| crystal | space group | system | theory | remark | result |
|---|---|---|---|---|---|
| Ba4Nb2TeO12 | R3m | Fe on Nb's site, site 3a at 0 0 0.29 | r2SCAN with HSE06 band edges | - | trap level Et − Ev (0/-) 1.37 eV; trap depth Ec − Et (0/-) 3.06 eV; trap level Et − Ev (-/2-) 1.40 eV; trap depth Ec − Et (-/2-) 3.03 eV; trap level Et − Ev (2-/4-) 3.20 eV; trap depth Ec − Et (2-/4-) 1.23 eV |
| NdCuS₂ | P2₁/c | missing Cu atom (v_Cu) | DFT-HSE06 | 4f levels left out | trap level Et − Ev (0/-) 0.03 eV; trap depth Ec − Et (0/-) 2.04 eV |
| Sr₇Zr(BO₃)₆ | R3̄ | missing Zr atom (v_Zr) | DFT-HSE06 | - | trap level Et − Ev (2-/3-) 1.82 eV; trap depth Ec − Et (2-/3-) 4.05 eV; trap level Et − Ev (3-/4-) 2.10 eV; trap depth Ec − Et (3-/4-) 3.76 eV |
| alpha-Al2O3 | R-3c | Ge on Al's site next to Ge on Al's site | PBE0 | some electrons of Ge_Al–Ge_Al(-4) may be the host's own | trap level Et − Ev (2-/4-) 8.30 eV |
| RbYS₂ | R3̄m | Y-site Zr (Zr_Y) | r2SCAN+rVV10 with HSE06 band edges | further charges may be stable | trap level Et − Ev (+/0) 2.51 eV; trap depth Ec − Et (+/0) 0.76 eV |
| InGaZnO₄ | P2/m | missing In atom neighboring Ga-site Al (v_In–Al_Ga), ordered arrangement of the alloy atoms | PBE0 | Al_Ga–v_In(-2) can rearrange into a lower defect; Al_Ga–v_In can rearrange into a lower defect | trap level Et − Ev (2-/3-) 1.87 eV |
| ordered Sr₀.₅Ca₀.₅CO₃ | Pmc2₁ | interstitial H (Hᵢ) | r2SCAN with HSE06 band edges | - | trap level Et − Ev (+/-) 3.33 eV; trap depth Ec − Et (+/-) 3.46 eV |
| orthorhombic CaTiO₃ | - | Ti interstitial (Tiᵢ) | DFT-HSE06 | By its imaginary polar vibration the perfect crystal would distort at 0 K, and these numbers are for the undistorted form | trap level Et − Ev (4+/3+) 3.59 eV; trap depth Ec − Et (4+/3+) 0.34 eV |
| Li₃Zn₂SbO₆ | C2/m | Sb-site W (W_Sb) | DFT-HSE06 | - | trap level Et − Ev (+/0) 3.27 eV; trap depth Ec − Et (+/0) 1.28 eV; trap level Et − Ev (0/-) 4.03 eV; trap depth Ec − Et (0/-) 0.52 eV |
| SrCaNF | R3m | Nd on Ca's site | DFT-HSE06 | 4f levels left out | trap level Et − Ev (+/0) 2.68 eV; trap depth Ec − Et (+/0) 0.17 eV |
| 3C-SiC | F4̄3m | missing C atom neighboring C-site B (v_C–B_C) | DFT-r2SCAN | - | trap level Et − Ev (+/0) 1.59 eV; trap level Et − Ev (0/-) 1.76 eV |
| tetragonal NaBH₄ | P4₂/nmc | interstitial Cu (Cuᵢ) | r2SCAN with HSE06 band edges | further charges may be stable | trap level Et − Ev (3+/2+) 0.72 eV; trap depth Ec − Et (3+/2+) 6.89 eV; trap level Et − Ev (2+/+) 0.94 eV; trap depth Ec − Et (2+/+) 6.68 eV; trap level Et − Ev (+/-) 6.06 eV; trap depth Ec − Et (+/-) 1.56 eV |
| KZn₄P₃ | R3̄m | Zn-site Ni (Ni_Zn), Wyck. 6c, x/a = 0, y/b = 0, z/c = 0.2 | DFT-HSE06 | - | trap level Et − Ev (-/2-) 1.11 eV; trap depth Ec − Et (-/2-) 0.08 eV |
| Zn₄V₂O₉ | P2₁ | O-site Cl (Cl_O), site 2a: 0.01 0.18 0.08 | DFT-HSE06 | - | trap level Et − Ev (+/0) 2.51 eV; trap depth Ec − Et (+/0) 1.48 eV |
| monoclinic HfO₂ | - | O-site N neighboring O-site C (N_O–C_O) | DFT-r2SCAN | the host may rearrange around C_O–N_O(+5); a level of C_O–N_O may be missing | trap level Et − Ev (5+/3+) 1.23 eV |
| β-Si3N4 | P63/m | C on N's site next to Hf on Si's site | PBE0 | some electrons of C_N–Hf_Si(-2) may be the host's own | trap level Et − Ev (-/2-) 5.76 eV |